First-principles data

Compound & Symmetry & Functional & r2SCAN gap with SOC [eV] & lab value \\
\hline
Cs2HgCdCl6 & Fm-3m & r2SCAN + SOC & 1.04 & - \\
Li$_2$TiSe$_3$ & #12 & r2SCAN + SOC & 0.54 & - \\
ScTaS$_4$ & #12 & r2SCAN + SOC & 0.22 & - \\
Ba2PoI2 & P-3m1 & r2SCAN + SOC & 2.19 & - \\
BaSn$_2$GeBr$_8$ & #10 & r2SCAN + SOC & 1.93 & - \\
RbTl(SO$_4$)$_2$ & #155 & r2SCAN + SOC & 2.72 & - \\
Zn(OH)2 & P212121 & r2SCAN + SOC & 3.51 & - \\
aragonite-type lead(II) carbonate & - & r2SCAN + SOC & 3.55 & band gap 4.4 eV \\
LaAcN2 & R-3m, rhombohedral & r2SCAN + SOC & 0.00 & - \\
Cs$_3$NaAg$_2$Bi$_2$ & #6 & r2SCAN + SOC & 0.76 & - \\
C13H9F2NO & P-1 & r2SCAN + SOC & 3.32 & - \\
Na$_2$LiGaI$_4$ & #10 & r2SCAN + SOC & 3.10 & - \\